Calculated properties

PBE gives a (010) slab of InGaAl2P4 (space group No. 8) (6.0 Å thick film) a mean nearest-neighbour distance of 2.379 angstrom, a slab thickness between the outermost nuclei of 4.574 angstrom and a minimum atomic pair distance r_min of 2.327 angstrom.
PBEsol gives a (111) slab of AuCu3-type lanthanum tristannide (8.2 Å thick film) a mean nearest-neighbour distance of 3.268 angstrom, a slab thickness between the outermost nuclei of 5.544 angstrom and a minimum atomic pair distance r_min of 3.230 angstrom.